Crystal & Symmetry & System & Method & Remark & Electron effective mass m* [m₀] \\
\hline
AlScIn2N4 & I-4m2 & - & optB88-vdW & doubtful & 0.16 \\
half-Heusler HfPtGe & #216 & - & r²SCAN & - & 1.00 \\
magnesium cyanamide & #166 & +2.4% biaxial strain parallel to (0001), zero out-of-plane strain & BLYP & - & 0.91 \\
zinc-blende AlP & F-43m & +3% biaxial strain in the (001) plane & GGA-PBEsol & doubtful: the result may have an error that comes from the set-up or the analysis & 0.36 \\
MgGeN2 & R-3m & +3% biaxial strain in the (0001) plane & GGA-PBEsol & - & 0.40 \\
wurtzite AlN & P63mc & +3% uniaxial strain along [11-20], other dimensions held & GGA-PBE & - & 0.28 \\
CaZnSe2 (calcium zinc selenide) & #156 & - & rSCAN & - & 0.17 \\
half-Heusler TiCoAs & - & - & GGA-PBEsol & - & 2.71 \\